DFT results

Calculations on Li7Sc8Cu8BeGa6Al (R3m) with PBEsol yield a magnetization M of 0.00 μ_B/atom.